Calculations on Au substituting for Cu in amorphous Cu50Zr50 (averaged over sites) with PBEsol on r2SCAN geometries (remark: the same calculation in r2SCAN missed its lab check; a learned potential made the glass; some hops end in hardly any well; sites were chosen for an easy hop of the host's atom) yield an Ea(vacancy hop) − Ea(Cu self-hop), from barrier difference minus vacancy binding of -0.19 eV.